First-principles data

Y2CoRhC (space group P4/mmm) | r2SCAN meta-GGA | magnetic moment: 0.00 Bohr magnetons per atom
Gd3YV4O16 (space group C222) | r2SCAN meta-GGA | magnetic moment: 0.29 Bohr magnetons per atom